Computed values

Within transition-state theory on r2SCAN+rVV10, the etch step (*Si)2(*SiH)SnF + HF(g) + H2O(g) → (*Si)2SnF2 + *SiH2 + H2O(g) (HF breaking the Sn-Si dimer bond, with H2O as the proton's relay; Sn in place of the reacting Si atom) on (100) silicon with a 2×1 dimer reconstruction and every dimer atom singly H-terminated (lateral cell size: 1.18 nm²) (remark: this method missed its lab check on barriers) is found to have a log base 10 of the per-second reaction rate constant of the adsorbed species at 25 °C of -7.9, a log base 10 of the per-second reaction rate constant of the adsorbed species at 250 °C of 0.7 and a log base 10 of the per-second reaction rate constant of the adsorbed species at 600 °C of 5.2.
Within transition-state theory on r2SCAN+rVV10, the etch step (*O)3SiF + HF(g) + H2O(g) → (*O)2SiF2 + *OH + H2O(g) (HF breaking the Si-O back bond, with H2O as the proton's relay) on α-quartz SiO2(10-10) with 7.6 vicinal silanols per nm² (in-plane supercell area: 1.31 nm2) (remark: this method missed its lab check on barriers; a higher saddle may lie on the way; a lower path may exist; the reference surface relaxed to a lower form) is found to have a log10 of the kinetic constant in s⁻¹ for the adsorbed molecule passing over the barrier at 25 °C of -15.2, a log10 of the kinetic constant in s⁻¹ for the adsorbed molecule passing over the barrier at 250 °C of -3.9 and a log10 of the kinetic constant in s⁻¹ for the adsorbed molecule passing over the barrier at 600 °C of 2.1.